monoclinic Mn₂AgRbBr₆ (space group C2/c, monoclinic) | r2SCAN+U+rVV10 | cell volume per atom 33 Å^3/atom
Zr5Ga2Bi2 (space group Cmce) | r2SCAN meta-GGA | cell volume per atom 22 Å^3/atom
monoclinic Fe₂Fr₃Br₈ (space group Cm, monoclinic) | r2SCAN+U+rVV10 | cell volume per atom 38 Å^3/atom
orthorhombic W₄Sc₂Si₅ (space group Ibam, orthorhombic) | r2SCAN meta-GGA | cell volume per atom 15 Å^3/atom